{"formula": "Mn1 V1 Zr2", "sg": "R-3m", "xc": "SevenNet-l3i5 (machine-learned potential)", "θ_D from the mean sound velocity [K]": 207.0}
{"formula": "Cl1 La1 O2 Pb1", "sg": "P21/m", "xc": "r2SCAN+rVV10", "hole effective mass (harmonic mean over directions) [m0]": 1.526}
{"formula": "Mg1 Pd2 Zn3", "sg": "P6/mmm", "xc": "vdW-DF-C09", "atomic volume [A^3/atom]": 16}
{"formula": "Bi1 Cd1 F6 Rb1", "sg": "P312", "xc": "PBEsol", "atomic volume [A^3/atom]": 21}
{"formula": "Cu3 Mo1 Zn2", "sg": "P4/mmm", "xc": "HSE06", "electronic density of states near the Fermi level (within about 0.2 eV) [states/eV per atom]": 0.347}
{"formula": "Cd1 La1 Sc1 Zn1", "sg": "F-43m", "xc": "HSE03", "bulk modulus B [GPa]": 57}
{"formula": "dizirconium silicide", "sg": "I4/mcm", "case": "+1.6% isotropic strain within the (001) plane", "xc": "AM05", "remark": "without LO-TO splitting", "highest optical phonon frequency at Γ [cm⁻¹]": 332}
{"formula": "Ca4 Se3 Te1", "sg": "I4/mmm", "xc": "PET-MAD-S 1.6 (machine-learned potential)", "E_form [eV per atom]": -2.2}